orthorhombic KLiO (Cmce), (001) surface plane, 6.4 Å slab by GW (G0W0@PBE) => calculated smallest direct gap 3.924 eV